Simulation summary

transition state of the gas-phase oxidative addition Mo(EtCp)2 + H2 → MoH2(EtCp)2, S = 1 pathway | ωB97X-D3(BJ) | H-H distance (breaking bond): 1.30 Å | H-H Mayer bond order (breaking bond): 0.20 | Mo-H distance (shorter forming bond): 1.70 Å | Mo-H Mayer bond order (shorter forming bond): 0.72 | Mo-H distance (longer forming bond): 1.71 Å | Mo-H Mayer bond order (longer forming bond): 0.72